| Crystal | Symmetry | System | Theory | Result |
|---|---|---|---|---|
| Pb₃Sn₃SSe₅ | P3m1 | Bi(Sn) defect (site 2 of 3), 1/12 substitution | PET-OMat-S (machine-learned potential) | substitution energy 0.39 eV |
| ZrV₂Ge₂ | P4/mbm | - | AM05 | D(E) averaged from about 0.4 eV below to about 0.4 eV above EF 0.688 states/eV per atom |
| Cs2TlMnCl6 | Fm-3m | - | PET-OMat-S (machine-learned potential) | lowest zone-centre optic mode frequency (negative when imaginary) 18.21 1/cm |
| (110)-oriented ordered Sr₀.₅Ca₂.₅Zn₂ surface | P4/mmm | 10.4 Å thick layer | HSE06 | theoretical band-gap energy 0.00 eV |